First-principles data

We ran transition-state theory on r²SCAN+rVV10 (no better than guessing on published processes) on the initial uptake of (cyclopentadienyl)tris(dimethylamido)hafnium after the inhibitor acetylacetone (enol) (100 Pa; a layer with a one-molecule gap in each cell wherever it stays) on clean copper (111) versus OH-terminated amorphous SiO2 (4.1 OH/nm²) (precursor partial pressure 10 Pa) (remark: this method missed its lab check on sticking probabilities; first steps on ideal surfaces, not a film's selectivity; one patch of a glass that a learned potential made; the limits are for a further step that takes 1 s or no time; the slab has a lower form; this approach missed its lab check on selectivity; uptake on Cu(111) is rough) and found that its lower bound on log10(r_uptake on Cu(111) / r_uptake on SiO2) at 150 °C is -19.5, its lower bound on log10(r_uptake on Cu(111) / r_uptake on SiO2) at 250 °C is -19.8, its lower bound on log10(r_uptake on Cu(111) / r_uptake on SiO2) at 350 °C is -20.0, its upper limit of log10 of the uptake rate on Cu(111) over that on SiO2 at 150 °C is -7.6, its upper limit of log10 of the uptake rate on Cu(111) over that on SiO2 at 250 °C is -7.9 and its upper limit of log10 of the uptake rate on Cu(111) over that on SiO2 at 350 °C is -8.1. We ran r2SCAN on substitutional Mn solute on the Mo site at a coherent (112) twin boundary in molybdenum (Mo) (Im-3m) and found that its magnetic moment of Mn at the site nearest the fault plane is 3.35 μB and its μ(Mn) far from the fault is 3.35 μB. When the gas-phase dissociation IrCp(CO)(CNMe)⁺ → IrCp(CO)⁺ + CNMe (CNMe: methyl isocyanide) is calculated with ωB97M-V//ωB97X-D3(BJ) (remark: not checked against measurements; far from the other functionals), the ΔE_diss(0 K) is 3.28 eV. When the Pt(111) surface carrying 1.2 adsorbed bromine atoms per nm², with no termination before adsorption (0.80 nm² slab cell) is calculated with r²SCAN+rVV10 (remark: r2SCAN+rVV10's magnetism here may be an artefact), the N_broken (back bonds, per cell) is 0.0. When the gas-phase dissociative ionization e⁻ + SiHMe2Cl → SiHMeCl⁺ + CH3 + 2 e⁻ is calculated with r²SCAN-D4//ωB97X-D3(BJ) (remark: not checked against measurements), the thermochemical threshold at 0 K is 10.97 eV. When the band of the rock of NH2 bonded to Si (3 modes per cell) at the reacting site after the step N-H* + Hf(MeCp)2Me(OMe) → N-Hf(MeCp)2(OMe)* + CH4 on β-Si3N4(0001) surface terminated with 6.0 NH2 and 6.0 NH per nm² (1.5 nm² per periodic cell) is calculated with rev-vdW-DF2 (remark: not checked against measurements; the product may have lower forms), the absolute IR intensity A per cell (E-field perpendicular to the surface) is 2.2 km/mol. When Al(N(CH3)2)I2 adsorbed on Al-terminated θ-CuAl2(001) is calculated with optB88-vdW//rev-vdW-DF2 (remark: the same calculation in rev-vdW-DF2 missed its lab check on binding energies), the free energy of adsorption with harmonic vibrational contributions at 200 °C and 10 Pa is -1.01 eV, the free energy of adsorption with harmonic vibrational contributions at 300 °C and 10 Pa is -0.71 eV and the free energy of adsorption with harmonic vibrational contributions at 400 °C and 10 Pa is -0.42 eV. When the initial uptake of bis(ethylbenzene)molybdenum after the inhibitor acetic acid (100 Pa; a full layer wherever it stays) on bare Mo(110) versus amorphous Si3N4 with 4.3 NH2 and 4.3 NH per nm² (precursor partial pressure 10 Pa) is calculated with transition-state theory on r²SCAN+rVV10 (no better than guessing on published processes) (remark: this method missed its lab check on sticking probabilities; first steps on ideal surfaces, not a film's selectivity; one patch of a glass that a learned potential made; the slab has a lower form; this approach missed its lab check on selectivity; uptake on Si3N4 is rough), the log10 of the relative uptake rate on Mo(110) versus Si3N4 at 150 °C is 5.2. When an In atom (bonded to 6 O at 2.11 to 2.32 Å) in amorphous In-Ga-Zn oxide (In:Ga:Zn = 4:2:3) (defect-free, quenched sample 5) is calculated with r2SCAN (remark: such values missed their lab check, which had only other elements; a learned potential made the glass), the indium-115 quadrupolar coupling C_Q is -134 MHz and the EFG asymmetry parameter η is 0.51. When wurtzite GaN alloyed with Zn and Nb at 33.3% and 16.7% of the cation sites, respectively (stress-free, one Ga24Zn16Nb8N48 SQS, most favourable unconstrained ferroelectric reversal path identified in a cell of 48 f.u.) is calculated with r²SCAN+rVV10 (remark: not checked against measurements), the switching barrier E_b is 58.4 meV per formula unit. We ran r²SCAN-D4//ωB97X-D3(BJ) on gaseous WFCl2⁺ (triplet, cation of: dichlorofluorotungsten) (remark: the singlet is spin-contaminated, so the true gap may differ much; a ground state's spin is unsure) and found that its singlet energy relative to the triplet (without ZPE) is 0.05 eV. We ran HSE06 on a single F-for-O substitution in a low-density model of amorphous InGaZnO4 at 5.53 g/cm³ (Fermi level at the conduction band edge, reference states ½F2 and ½O2, oxygen site with original nearest neighbors Ga (1.85 Å) and Zn (1.87, 1.97 Å)) (remark: a learned potential made the glass; not checked against measurements; one site in one model; includes a lasting rearrangement of the glass) and found that its formation energy of the defect in the -1 charge state is 0.37 eV. We ran HSE06 on an O atom (bonded to 2 Si at 1.62 to 1.66 Å with an angle of 144°; 3.2 Å from the defect's centre; 1.7 Å into the amorphous SiO2 from the interface) at a Si dangling bond (backed by three Si, a model of the Pb1 centre) (charge -1; 0.3 Å into the Si from the interface) in a stack of N-incorporated SiO2 on Si(001) (remark: one small model of the interface) and found that its q_O (IAO, ground state) is -0.91 e. When HI adsorbed on fluorinated α-Al2O3(0001), with 15.3 bridging F per nm² (coverage 0.73 per nm², intact) is calculated with RPBE-D3//r²SCAN+rVV10 (remark: not checked against measurements), the energy of adsorption, negative when adsorption is favorable is -0.18 eV. When the reaction CH3C(CH)N* → CH2C(CH)N* + H* on Si-terminated hexagonal MoSi2(10-11) is calculated with RPBE//rev-vdW-DF2 (remark: not checked against measurements), the ΔE_rxn (species adsorbed separately) is 0.33 eV. When a Rh-for-Si substitution in 3C-carborundum (F-43m) (charge +1, defect conc. 1E20 cm-3, w/o free-carrier scattering) is calculated with r²SCAN + T-matrix and Boltzmann transport (remark: this method missed its lab check on dopants that give free carriers; may not be converged in the phonon mesh), the lattice thermal conductivity at 300 K with defect scattering from the mass difference only is 224 W/(m·K).